First-principles data

compound, space group, system, method, result
cubic Si5Ge3, P-43m, -, PBEsol, volume 21.1 Å³ per atom
hexagonal BaI2, -, "tellurium on the iodine site (11-fold site), Te doping level: 5.56%", PBEsol, total spin moment ms of the cell 1 μB
VCr, Pm-3m, "Pt substituting for Cr, 1 in 16", r2SCAN, DOS within ~0.4 eV of EF 0.774 states/eV per atom
WNbSi4, -, "slab model of the (001) surface, ≈12 Å thick, Si → Ge substitution at the outermost Si sites", PBEsol, average distance from each atom to its closest neighbor 2.600 Å; thickness d from the bottommost to the topmost atom 10.71 Å; separation between a replacement atom and the closest atom in the rest of the thin film 2.609 Å